{"formula": "AlBN2", "sg": "P3m1", "xc": "rSCAN", "calculated minimum direct energy gap [eV]": 4.844}
{"formula": "vanadium tungsten oxide VWO4", "sg": "I-4m2", "xc": "DFT (PBEsol)", "volume per atom [A^3/atom]": 10.2}